{"formula": "an O vacancy with added SH near the interface of amorphous HfO2 on amorphous In2O3", "case": "0.6 Å into the amorphous In2O3 from interface 1", "xc": "TASK", "remark": "one site in one model; shallow levels aren't counted; the passivant doesn't stay bonded at the defect; includes a wider rearrangement of the stack", "stable charge state at the VBM of amorphous In₂O₃ [e]": 3, "q(E_F = E_CBM), a-In₂O₃ [e]": 1}